Computed values

We ran HSE06 on r2SCAN geometries on an O atom (bonded to 2 In, 1 Ga and 1 Zn; 2.76 Å from the defect) at interstitial H (charge -1; as H on metal; nearest metals In at 1.8 Å, Ga at 2.7 Å, Zn at 2.9 Å, Ga at 2.9 Å and In at 2.9 Å) in a-InGaZnO4 model prepared by cooling at 3 K/ps (remark: such values missed their lab check; a learned potential made the glass; usually not the lowest form at this charge; includes a lasting rearrangement of the glass) and found that its ¹⁷O quadrupole coupling constant (C_Q) is -2.57 MHz.